Computed values

transition-state theory on r2SCAN+rVV10 with PBEsol's prefactor run on Rh monomer at a B step, the kind with triangular microfacets, on Rh(111) (remark: this method missed its lab check on barriers; the slab's magnetism may be an artefact) finished: interlayer mass-transport rate per path, hopping mechanism, downward, at 25 °C = 380 s⁻¹, interlayer mass-transport rate per path, hopping mechanism, downward, at 100 °C = 33000 s⁻¹, interlayer mass-transport rate per path, hopping mechanism, downward, at 250 °C = 5.4e+06 s⁻¹, interlayer mass-transport rate per path, hopping mechanism, downward, at 400 °C = 9.1e+07 s⁻¹